- RbNbCl6 [C2/c, #15], Zr substitutional on Nb (ZrNb): the study of a defect (r²SCAN, against HSE06's band edges) defect emission peak energy 0.59 eV, defect capture barrier Eb (classical) 0.05 eV